Computed values

- lithium–hafnium neutral-atom pair in isolation, lowest electronic state found: scalar-relativistic r2SCAN E(next) − E(lowest) for the electron configurations found at R = 0.25 Å 0.73 eV, E(next) − E(lowest) for the electron configurations found at R = 0.3 Å 0.39 eV, E(next) − E(lowest) for the electron configurations found at R = 0.35 Å 0.02 eV, E(next) − E(lowest) for the electron configurations found at R = 0.4 Å 0.33 eV, E(next) − E(lowest) for the electron configurations found at R = 0.45 Å 0.10 eV, E(next) − E(lowest) for the electron configurations found at R = 0.5 Å 0.14 eV
- substitutional Nb–Se vacancy complex, with Nb at the Mo site, in freestanding monolayer 2H-MoSe₂: HSE most stable charge state for EF at midgap -1 e, highest thermodynamically stable charge state 0.00 e, most negative thermodynamically stable charge -1 e
- amorphous InGaZnO₄ generated with a cooling rate of 270 K/ps, Ga atom (bonded to 5 O; 3.80 Å from the defect) at an O vacancy holding one H (charge +1; as H on metal; the missing O was bonded to 1 In and 2 Zn; nearest metals Zn at 1.8 Å, In at 2.2 Å, Zn at 2.3 Å, In at 2.8 Å and Ga at 3.1 Å): HSE06 on r2SCAN geometries (remark: such values missed their lab check; a learned potential made the glass; includes a lasting rearrangement of the glass) ⁷¹Ga quadrupole coupling C_Q (eQV_zz/h) 14.2 MHz
- hydrogen–tellurium neutral-atom pair in isolation, lowest electronic state found, relative to the separate atoms: scalar-relativistic PBE0 (remark: not checked against measurements) pair potential V(r) at r = 0.05 Å 9689.1 eV, pair potential V(r) at r = 0.07 Å 6046.6 eV, pair potential V(r) at r = 0.1 Å 3509.1 eV, pair potential V(r) at r = 0.125 Å 2427.1 eV, pair potential V(r) at r = 0.15 Å 1772.3 eV, pair potential V(r) at r = 0.2 Å 1058.7 eV
- amorphous Al₂O₃ surface bearing 7.2 OH groups per nm², reaction O-H* + Mo(NMe2)4 → O-Mo(NMe2)3* + HNMe2 (Mo(NMe2)4 = tetrakis(dimethylamido)molybdenum) at a full inhibitor layer of (dimethylamino)trimethylsilane (bound by SiMe3(NMe2) + H* → SiC3H9* + C2H7N; 2.7 per nm²), less one molecule per cell,, 1.11 nm² cell, gas at 10 Pa: transition-state theory on r2SCAN+rVV10 (remark: not checked against measurements; its electronic state is in doubt; one patch of a glass that a learned potential made; the slab has a lower form; with estimated vibrations) log10 of the site-normalised net rate (s⁻¹) at 150 °C, parallel reactions not considered -6.7, log10 of the site-normalised net rate (s⁻¹) at 250 °C, parallel reactions not considered -6.3, log10 of the site-normalised net rate (s⁻¹) at 350 °C, parallel reactions not considered -6.0
- HCHO(a) → CH₂(a) + O(a) on the Rh(211) facet: r2SCAN+rVV10//rev-vdW-DF2 (remark: the same calculation in rev-vdW-DF2 missed its lab check; the slab's lower magnetic state isn't used) Ea from the adsorbed reactant 0.92 eV, apparent activation energy relative to the gas-phase reactant -0.74 eV
- gaseous YMe2, name: dimethylyttrium: ωB97M-V//ωB97X-D3(BJ) (remark: not checked against measurements) vertical ionisation energy (VIE) 5.75 eV, ionization energy (adiabatic) 5.68 eV, vertical EA 0.84 eV, electron affinity (adiabatic) 0.90 eV, vertical detachment energy of the anion 0.89 eV
- Ga,Ta-codoped polar orthorhombic Hf₀.₅Zr₀.₅O₂ (Pca2₁) with 12.5% Ga and 12.5% Ta on the cation sites, stress-free, one quasi-random Hf12Zr12Ga4Ta4O64 cell, single domain, axis 1 the long one and 3 along the polarization as counted from fluorite: r2SCAN+rVV10 (remark: not checked against measurements) elastic constant C11 256 GPa, elastic constant C22 360 GPa, elastic constant C33 377 GPa, elastic constant C23 121 GPa, elastic constant C13 67 GPa, elastic constant C12 88 GPa
- polar orthorhombic (Pca21) Hf0.5Zr0.5O2 with Ca on 3.12% of the cation sites and compensating vacancies on 1.56% of the O sites, clamped to the polar phase's (111) plane at -3% biaxial strain, in its own lowest orientation, one quasi-random Zr16Hf15CaO63 cell: r²SCAN (remark: not checked against measurements) energy relative to the polar orthorhombic Pca2_1 film -0.4 meV per formula unit
- SiCl₄ on the clean, siloxane-closed (0001) surface of α-quartz SiO₂, coverage 0.70 per nm², intact: RPA@PBEsol//r2SCAN+rVV10 (remark: not checked against measurements) Ead (negative values indicate attraction to the surface) -0.25 eV
- NH₂/NH-terminated β-Si₃N₄(0001) with 6.0 NH₂ nm⁻² and 6.0 NH nm⁻², Al atom (in C3H9AlNO; bonded to O and N, and to 3 N of the surface) of the adsorbed product of the step N-AlMe(OiPr)* + NH3 → N-Al(NH2)(OiPr)* + CH4 (earlier: AlMe2(OiPr) monomer binds at N-H and loses Me as CH4), coverage 0.67 per nm²: r2SCAN+rVV10 (remark: the product may have lower forms) Al–O bond length 1.79 Å, Al–N bond length 1.85 Å, d_min(Al_ads–N_surf) 1.87 Å, longest Al–N bond length to the surface 2.23 Å, height above the topmost non-hydrogen atom of the adsorbate-free surface 0.2 Å
- surface reaction HCHO* → HCO* + H* on the Ni-terminated δ-Ni₂Si(100) surface (axes b < a < c): RPBE//rev-vdW-DF2 (remark: not checked against measurements) reaction energy with each species adsorbed separately -0.11 eV
- the reactant complex of the gas-phase protolysis CuCl + HN(CH3)2 → Cu(N(CH3)2) + HCl, singlet: ωB97M-V//ωB97X-D3(BJ) (remark: not checked against measurements) relative enthalpy ΔH at 298 K (isolated reactants taken as zero) -167.1 kJ mol⁻¹
- a-MgSiO₃, reaction Si-O + HF → Si-F + H-O of one molecule with one Si-O bond, at one 1.62 Å bond picked as typical, with the attacked Si bonded to 4 O, and the leaving O to 1 Si and 2 Mg at angles of 98° and 130° to the bond: PBE0-D3(BJ) on r2SCAN+rVV10 geometries (remark: a learned potential made the glass) theoretical Γ-point band gap of the cell before the molecule is introduced 6.43 eV, theoretical reactant-state energy gap of the cell at the Gamma point (molecule alongside) 6.50 eV, theoretical supercell band gap at Γ in the product state 6.35 eV
- (0001) face of ruthenium with 25% of its hcp hollows filled by oxygen in a 2×2 superstructure, Hf atom (bonded to 10 C and 2 Cl, and to O of the surface) of intact adsorbed HfCp2Cl2, coverage 0.99 per nm²: r2SCAN on r2SCAN+rVV10 geometries Q_Bader of Hf (ground state) 2.23 e, Bader charge on Hf in the core-hole state, including the charge of the hole 2.05 e, number of electrons gained by the adsorbate on core-hole formation from Bader analysis, which overestimates the charge transfer 0.75
- the gas-phase ligand exchange MoH2Cp2 + Al(CH3)3 → MoH(CH3)Cp2 + AlH(CH3)2: transition-state theory with Eckart tunneling on ωB97M-V//ωB97X-D3(BJ) (remark: not checked against measurements) log10 of the fraction of collisions leading to reaction at 100 °C (high-pressure limit) -26.5, log10 of the fraction of collisions leading to reaction at 200 °C (high-pressure limit) -22.3, log10 of the fraction of collisions leading to reaction at 300 °C (high-pressure limit) -19.4, log10 of the fraction of collisions leading to reaction at 400 °C (high-pressure limit) -17.4
- lithium–nickel neutral-atom pair in isolation, lowest electronic state found: scalar-relativistic r2SCAN energy of the HOMO with the atoms 1.3 Å apart -3.93 eV, energy of the HOMO with the atoms 1.4 Å apart -4.49 eV, energy of the HOMO with the atoms 1.5 Å apart -4.54 eV, energy of the HOMO with the atoms 1.6 Å apart -4.35 eV, energy of the HOMO with the atoms 1.8 Å apart -3.74 eV
- 4H-silicon carbide (P6₃mc, hexagonal), pair made of a B atom occupying a Si lattice site and a F atom occupying a C lattice site, 4H polytype, charge +2, Cs symmetry, atom: the defect's F, with 3 Si as neighbours: r²SCAN Einstein frequency along the stiffest axis (all other atoms fixed) 296 cm^-1, single-atom vibrational frequency along the axis of intermediate stiffness with all other atoms frozen 238 cm^-1, Einstein-oscillator wavenumber ν̃_E for one atom vibrating along its axis of smallest force constant in an otherwise rigid lattice 221 cm^-1
- trinickel silicide (Ni₃Si) (Pm-3m, cubic), Ni-Si divacancy: RPBE (remark: the same calculation in r2SCAN missed its lab check on diffusion in compounds; uses lower magnetic states in which it wasn't relaxed) migration energy barrier 0.71 eV, activation enthalpy of diffusion, ΔHf + ΔHm, at stoichiometry and 300 °C 3.94 eV, activation energy for migration, measured from the lowest-lying metastable configuration on the path 0.65 eV
- aluminum (Al) (Fm-3m, cubic), cleavage through a sheet of In on Al sites in the (111) plane, 3.63 In per nm² or 1 per 4 primitive cells of the plane, neutral cell, cut between atomic planes 2.30 Å apart: r2SCAN+rVV10 on r2SCAN geometries (remark: the same calculation in r2SCAN missed its lab check) change in relaxed cleavage energy per indium atom (energy of segregation from the crystal to the cleaved surface, negative means embrittlement) -0.89 eV, relative change in relaxed cleavage energy compared with the pristine crystal -23.5 %
- zinc–lanthanum neutral-atom pair in isolation, lowest electronic state found, head-on collision, by centre-of-mass energy: scalar-relativistic ωB97M-V (remark: not checked against measurements) internuclear separation at closest approach for E = 1 eV 2.308 Å, internuclear separation at closest approach for E = 3 eV 2.063 Å, internuclear separation at closest approach for E = 10 eV 1.733 Å, internuclear separation at closest approach for E = 30 eV 1.433 Å, internuclear separation at closest approach for E = 100 eV 1.125 Å, internuclear separation at closest approach for E = 300 eV 0.883 Å
- a-HfO₂ with 6.7 F/nm², reaction F* + BuSH → SBu* + HF (BuSH = butanethiol), 1.19 nm² cell: ωB97M-V//r2SCAN+rVV10 (remark: r2SCAN+rVV10 missed its lab check on barriers; includes a rearrangement of the surface; one patch of a glass that a learned potential made; the slab has a lower form) activation energy from the adsorbed state 1.33 eV
- one Cr atom on a free-standing GaSe monolayer missing one Se atom from its upper face: rev-vdW-DF2 on r2SCAN+rVV10 geometries (remark: the same calculation in r2SCAN+rVV10 missed its lab check; the highest hop lies on one face, not in the crossing) ETS − E_free atom for penetration through the sheet -1.12 eV, ETS for penetration vs. adatom on the pristine sheet 0.02 eV
- hcp Ru(0001) under a monolayer of hexagonal BN, 101 Å² surface cell: r2SCAN + Boltzmann transport (remark: this method missed its lab check) complement of the specularity parameter, 1 - p (0 for specular scattering) 0.038, dρ/d(1/t) per surface in the thick-film limit 0.27 μΩ cm nm
- Mo(NH₃)Cl₄* → Mo(NH₂)Cl₄* + H* on the Mo/N-terminated β-Mo₂N(001) surface: harmonic transition-state theory on RPBE//rev-vdW-DF2 log10 kf(200 °C) in s⁻¹ -0.4, log10 kf(300 °C) in s⁻¹ 1.8, log10 kf(400 °C) in s⁻¹ 3.4, log10(k_rev/s⁻¹) at 300 °C, per site at unit coverages 0.4
- beryllium–mercury neutral-atom pair in isolation, lowest electronic state found, the interaction energy over the bare nuclei's repulsion: scalar-relativistic r2SCAN (remark: not checked against measurements) φ(r = 0.45 Å) 0.0705, φ(r = 0.5 Å) 0.0579, φ(r = 0.6 Å) 0.0404, φ(r = 0.7 Å) 0.0289, φ(r = 0.8 Å) 0.0205, φ(r = 0.9 Å) 0.0144
- dissociation of adsorbed CHCHCHCHC into CHCCHCHC* and H* on Al-terminated θ-CuAl₂(001): optB88-vdW//rev-vdW-DF2 (remark: not checked against measurements) reaction energy with each species adsorbed separately -0.16 eV
- S substituting for Si at the coincidence interface of C54 TiSi2(001) with Ta-terminated WC-type TaN(0001), substituting on the most compressed Si site, one solute atom per 1.38 nm², matched at 7:19 surface cells, rotated by 4.2°, TaN strained by -1.2% and -1.8%, with a the shortest axis and c the longest: r²SCAN (remark: not checked against measurements; an idealized interface, with no sites tried inside the TaN; the host has moments that may be an artifact) solute binding energy relative to a substitutional site in bulk TiSi₂, negative if bound 0.11 eV
- gaseous MoMe(CO)⁺, cation of: carbonyl(methyl)molybdenum: ωB97M-V//ωB97X-D3(BJ) multiplicity of the electronic ground state 5
- wurtzite GaN with Li on 12.5% of the cation sites and P on 12.5% of the cation sites, stress-free, one quasi-random Ga36Li6P6N48 cell: r²SCAN (remark: not checked against measurements) ε⊥(0) relative to c at fixed strain 10.69, static dielectric constant along c at fixed strain 13.01
- the aqueous equilibrium [In(H2O)6]³⁺ + C6H5O⁻ ⇌ [In(C6H5O)(H2O)5]²⁺ + H2O, ligand, in any protonation state: phenolate: ωB97M-V/SMD//B3LYP-D4 with 12 explicit outer waters (remark: this method missed its lab check; the method's mean absolute error on like measurements is 1.8 log units) common logarithm of the equilibrium binding constant at 25 °C 6.9, standard reaction free energy ΔG° at 25 °C -39.4 kJ mol⁻¹
- diffusion of the Si self-interstitial along the (112)[1-10] symmetric tilt grain boundary in C11b WSi2: GGA-PBEsol (remark: not checked against measurements) segregation energy relative to the same defect in bulk WSi₂ (negative = favourable) -4.97 eV